HSE predicts that Hf1 Mo1 Sb4 [No. 8] has a net moment of 0.00 μB per atom. r²SCAN+rVV10 gives C1 N2 Zn1 [No. 166] a shear modulus of 31 GPa and a Young's modulus of 87 GPa. r²SCAN predicts that hexagonal Laves phase ZrAl₂ has a density of 4.58 g/cm³, an energy above competing phases of -56 meV/atom, a cohesive energy of 4.90 eV/atom and a states at Fermi level of 0.30 per eV per atom. In the lab, it shows a density of 4.56 g/cm³ (C14, MgZn2 type Laves phase, calculated from X-ray cell). HSE gives Mo1 N2 Ti1 [No. 187] a calculated band gap of 0.00 eV. GGA-PBEsol gives a (101)-oriented surface of Rh2 Sc3 Y2 [No. 12] a surface energy of 1.26 J/m². GGA-PBEsol gives Ge1 O32 Zr15 [No. 1] a density of 6.12 g/cm³ and an energy above competing phases of 43 meV/atom. r²SCAN predicts that a (310)-oriented surface of Be1 Co1 Ta4 [No. 124] (non-spin-polarized) has a work function of 4.23 eV. r²SCAN+rVV10 predicts that In1 Te3 [No. 63] has a bulk modulus of 39 GPa.